{"compound": "CsRbHfF₆", "space_group": "Cc", "method": "DFT (r2SCAN)", "crystallographic density D_x [g/cc]": 5.64, "energy above the convex hull of competing phases [meV atom⁻¹]": 28, "atomisation energy per atom [eV/atom]": 5.13}
{"compound": "NaWMoO6", "space_group": "P4mm", "system": "temperature: 1200", "method": "PET-MAD, by heating in classical dynamics", "lowest temperature at which the thermally averaged structure changes symmetry on heating in MD with a foundation-model potential [K]": 112}
{"compound": "Rb₄CoH₆", "space_group": "Im3̄m", "method": "DFT (r2SCAN)", "net magnetic moment μ [μB per atom]": 0.00}
{"compound": "Mn2TiRuO6", "space_group": "P1", "method": "r2SCAN+U", "mean atomic volume [Å^3/atom]": 10.9}
{"compound": "UOTe", "space_group": "P4/nmm", "method": "DFT (PBE)", "net magnetic moment μ [μB per atom]": 0.67}
{"compound": "Cu(OH)F", "space_group": "P2₁2₁2₁", "method": "DFT (r2SCAN)", "degree of spin polarisation of a current flowing in the best direction [%]": 0.0, "largest altermagnetic band splitting [eV]": 0.00, "avg. altermagnetic splitting ΔE_avg [eV]": 0.000, "stabilization energy of the best altermagnetic state over the best non-altermagnetic state [meV per magnetic atom]": -1.2}
{"compound": "Pb₂InSbO₆", "space_group": "R3", "method": "r2SCAN+rVV10", "crystallographic density D_x [g/cc]": 9.12, "energy above the convex hull of competing phases [meV atom⁻¹]": 45, "atomisation energy per atom [eV/atom]": 4.46}
{"compound": "MnRuO₄", "space_group": "Cmmm", "method": "r2SCAN+U", "degree of spin polarisation of a current flowing in the best direction [%]": 0.0, "largest altermagnetic band splitting [eV]": 0.00, "avg. altermagnetic splitting ΔE_avg [eV]": 0.000}